{"compound": "CaCuSF", "space_group": "P4/nmm, No. 129", "method": "r²SCAN+rVV10", "energy of formation [eV per atom]": -2.3}